Simulation summary

When a single Mo adatom on W(110) with Zr in a quarter of its top layer is calculated with r²SCAN+rVV10 (remark: the added element's arrangement is assumed), the closest W separation at the energetically most favourable adsorption site is 2.48 Å, the vertical adatom height in the most favourable adsorption site, referenced to the clean surface's outermost atom is 1.50 Å, the Bader charge at the lowest-energy site is -0.29 e and the absolute Hirshfeld spin moment of the adatom at its most stable site is 0.00 Bohr magnetons.